Simulation summary

We ran RPBE//rev-vdW-DF2 on Si₂H₆(a) → SiH₃SiH₂(a) + H(a) on the Ru(0001) surface with a preadsorbed oxygen density of 5.9 atoms/nm² (surface cell area 1.02 nm²) and found that its ETS relative to the gas-phase reactant is -2.47 eV. We ran rev-vdW-DF2 on the reaction AlH2F* → AlHF* + H* on Al-terminated γ-TiAl(110) (remark: this method missed its lab check) and found that its ETS relative to the gas-phase reactant is -1.83 eV. When the reaction NH3* → NH2* + H* on Mo(110) precovered with 3.6 Br per nm² (1.12 nm² cell) is calculated with RPBE//rev-vdW-DF2 (remark: any barrier to entering the layer is left out), the ETS relative to the gas-phase reactant is 0.32 eV. When iodine transfer to the surface (TiI₄* → TiI₃* + I*) on Si-terminated C54-TiSi₂(111) with an initial Ti adatom density of 17.6 nm⁻² (surface cell area 1.36 nm²) is calculated with r²SCAN+rVV10//rev-vdW-DF2 (remark: the same calculation in rev-vdW-DF2 missed its lab check on clean surfaces' barriers), the ETS relative to the gas-phase reactant is -6.56 eV. We ran RPBE//rev-vdW-DF2 on the reaction Al(C2H5)2(dmap)* → Al(C2H5)(dmap)* + C2H5* on Al/Ni-terminated NiAl(110) (dmap: 1-dimethylamino-2-propoxide) and found that its ETS relative to the gas-phase reactant is 0.61 eV. We ran optB88-vdW//rev-vdW-DF2 on C₂H₄* → CH₂CH* + H* on Rh(111) already carrying 4.0 × 10¹⁴ CH/cm² (surface cell area 1.01 nm²) (remark: the same calculation in rev-vdW-DF2 missed its lab check on clean surfaces' barriers; any barrier to entering the layer is left out) and found that its ETS relative to the gas-phase reactant is -0.60 eV. We ran RPBE//rev-vdW-DF2 on the elementary step SiCl₃I* → SiCl₃* + I* at the Co/Si-terminated (100) surface of CoSi and found that its ETS relative to the gas-phase reactant is 0.29 eV. We ran RPBE//rev-vdW-DF2 on cyclo[CH(CH₂CH₃)CH₂CH₂CH₂CH₂](ads) → cyclo[C(CH₂CH₃)CH₂CH₂CH₂CH₂](ads) + H(ads) over Al-terminated RuAl (100) and found that its ETS relative to the gas-phase reactant is 2.16 eV.